First-principles data

According to r2SCAN-D4//ωB97X-D3(BJ), the gas-phase dissociative ionization e⁻ + ScMe2(OH) → ScMe2 + OH⁺ + 2 e⁻ (remark: not checked against measurements) has a 0 K thermochemical limit for the reaction of 18.36 eV.
According to RPBE + transition-state theory with r2SCAN vibrations, Ru2Al3 [I4/mmm] (Al-rich by 0.2 at.%) (remark: the same calculation in r2SCAN missed its lab check on diffusion in compounds; uses lower magnetic states in which it wasn't relaxed; a lower path may exist) has an Ea(Al, ⊥ c, 300 °C) for net transport, non-tracer of 2.85 eV, a base-10 logarithm of the in-plane (basal) diffusion coefficient of Al for net transport rather than tracer motion, in cm²/s, at 100 °C of -43.3, a base-10 logarithm of the in-plane (basal) diffusion coefficient of Al for net transport rather than tracer motion, in cm²/s, at 300 °C of -30.3 and a base-10 logarithm of the in-plane (basal) diffusion coefficient of Al for net transport rather than tracer motion, in cm²/s, at 400 °C of -26.4.
According to r2SCAN+rVV10, the ligand transfer F* + GeCl4 → Cl* + GeFCl3, which hands Cl to a top Hf atom (originally bonded to 5 F and 3 O) on fluorinated monoclinic HfO2(-111) surface at a F coverage of 18.3 nm⁻² (in-plane supercell area: 1.31 nm2) (remark: other bonds change too; the product has a lower form; the starting site has a lower form; the surface is metastable, as it has a lower form) has a bond distance of the new Cl–Hf bond in the final state of 2.60 Å.
According to CCSD(T)//ωB97X-D3(BJ), the gas-phase dissociative electron attachment e⁻ + acnac → CH3C(O)CHC(CH3)N⁻ + CH3 (parent molecule: the neutral radical of the 4-methylamino-3-penten-2-onato ligand) (remark: not checked against measurements) has a 0 K thermochemical limit for the reaction of 0.76 eV.
At the RPBE//r2SCAN+rVV10 level, the reaction H2(g) + Br* → H* + HBr(g) (exchange with a surface group; the two bonds swap partners) at a surface Si atom on Br-covered Si(001)-2×1 (2.36 nm² cell) (remark: not checked against measurements) shows an energy of adsorption before reaction, with negative values for bound states of 0.01 eV, an energy of the separated products relative to the separated reactants of 0.38 eV, a reaction energy from separated reactants to adsorbed products, before desorption of 0.41 eV and a ΔE_des of the gaseous product of -0.03 eV.
At the RPBE//rev-vdW-DF2 level, CH3OH(ads) → CH3(ads) + OH(ads) on NiSi(010) (Ni–Si termination, axis order b < a < c) (remark: not checked against measurements) shows a reaction energy for separately adsorbed reactants and products of -1.73 eV.
At the PBEsol + Boltzmann transport level, D513 Cu2Al3(11-20) with one adsorbed C atom per cell (142 Å² surface cell) (remark: the same calculation in r2SCAN missed its lab check on pure metals; a wider cell would probably scatter more) shows a fraction of drift momentum lost in surface scattering, 1 - p (0 if specular) of 0.645, a resistivity size-effect coefficient per surface, Δρ × t, thick-film limit, average over current directions of 17.35 μΩ cm nm, a one surface's contribution to (ρ − ρ0)d in a thick film with current along [0001] of 20.45 μΩ cm nm, a one surface's contribution to (ρ − ρ0)d in a thick film with current along [1-100] of 14.24 μΩ cm nm, a diffuse scattering cross-section per defect, σ_diff of 52.3 Å² and a Δ(ρd) at 1 defect/nm², relative to the clean surface of 14.08 μΩ cm nm.
At the DD-RSH-CAM level, La on the Sb site (LaSb) in rhombohedral antimony telluride [R-3m] (remark: this method missed its lab check) shows a sole stable charge state of 0.00 e.
At the r2SCAN ΔSCF on r2SCAN+rVV10 geometries level, a surface O atom (bonded to O and 2 Ga; 2.4 Å below the adsorbate-free surface's top heavy atom; one of 2 alike) beside reacted XeF2 (split into Xe (on Zn) and 2 × F (on Ga)) on clean amorphous InGaZnO4 (at a coverage of 0.86/nm²) (remark: its lab check passed, but had no case like this; one small patch, and a learned potential made the glass; other products may be lower; less sure, as electrons probably drifted into a level that the hole pulls down) shows an O 1s core-electron binding energy (CEBE) from the adsorbate-free substrate's vacuum level on a scale anchored to one measured line of 538.26 eV, an O 1s CLS relative to the substrate component of 2.23 eV and a screening component of the substrate-referenced oxygen 1s binding-energy shift of 0.30 eV.
According to ωB97M-V//ωB97X-D3(BJ), the gas-phase dissociative electron attachment e⁻ + In(NEtMe)3 → In(NEtMe)2 + NEtMe⁻ (remark: not checked against measurements) has a 0 K thermochemical limit for the reaction of 1.81 eV.
At the r2SCAN+rVV10 level, an adatom of B on free-standing monolayer 2H-WS2 (remark: the same atoms are lower as another defect; not checked against measurements) shows a formation enthalpy of the neutral defect relative to α-B of 4.22 eV.
According to r2SCAN-D4//ωB97X-D3(BJ), the gas-phase dissociative electron attachment e⁻ + As(iPr)Cl2 → AsCl2⁻ + iPr (remark: not checked against measurements; a ground state's spin is unsure) has a 0 K thermochemical limit for the reaction of 0.63 eV.
According to DFT-r2SCAN, L12 Zr3Al (DFT-r2SCAN optimised crystal structure) has a G/A (ballistic) across (001) of 0.515 ×10¹⁵ S/m², a G/A (ballistic) across (110) of 0.514 ×10¹⁵ S/m² and a G/A (ballistic) across (111) of 0.496 ×10¹⁵ S/m².
According to DFT-r2SCAN, gallium nitride [P63mc] (hexagonal wurtzite, tensile loading parallel to [2-1-10], cell otherwise free to deform) has a Ga-N bond length (most elongated bond of this type) under a tensile strain of 12.5% of 2.040 Å, a Ga-N bond length (most elongated bond of this type) under a tensile strain of 15% of 2.063 Å, a Ga-N bond length (most elongated bond of this type) under a tensile strain of 17.5% of 2.087 Å, a Ga-N bond length (most elongated bond of this type) under a tensile strain of 20% of 2.111 Å, a Ga-N bond length (most elongated bond of this type) under a tensile strain of 22.5% of 2.136 Å and a Ga-N bond length (most elongated bond of this type) under a tensile strain of 25% of 2.158 Å.
At the ωB97X-D3(BJ) level, the transition state of the gas-phase ligand exchange Rh(cod)Cp + AlH3 → RhH(cod) + AlH2Cp (singlet path, step 1 of 2; cod: 1,5-cyclooctadiene) shows a r(Rh–C) of the scissile bond of 2.19 Å, a rhodium-carbon bond order from Mayer analysis for the bond that the reaction breaks of 1.50, a r(Al–H) of the scissile bond of 1.60 Å, an aluminum-hydrogen bond order from Mayer analysis for the bond that the reaction breaks of 0.77, a r_Rh–H (bond formed during the reaction) of 2.30 Å and a Rh-H Mayer bond order (bond formed by the reaction) of 0.17.
At the transition-state theory on optB88-vdW//r2SCAN+rVV10 level, tetrakis(dimethylamido)hafnium adsorbed on a full inhibitor layer of hexafluoroacetylacetone (enol) (bound by Hhfac → C5HO2F6* + ½ H2; 2.7 per nm²) on clean Cu(111) (1.48 nm² periodic slab model) (remark: not checked against measurements; with estimated vibrations) shows a base-10 logarithm of the rate constant for desorption of the intact molecule in s⁻¹ at 150 °C of 10.6 and a base-10 logarithm of the rate constant for desorption of the intact molecule in s⁻¹ at 250 °C of 12.2.